Calculated properties

Formula & Space group & System & Method & Result \\
\hline
Pb3Se2Te & P-6m2 & - & PBEsol & mean atomic volume 37.2 Å³/atom \\
Cu3CSe & #38 & +1.6% uniaxial strain along [010], other dimensions held & PBE & nearest-neighbor distance averaged over all atoms 2.127 Å; distance from copper to the closest atom in its first coordination shell 2.010 Å; longest Cu–neighbour distance in the first coordination sphere 2.079 Å \\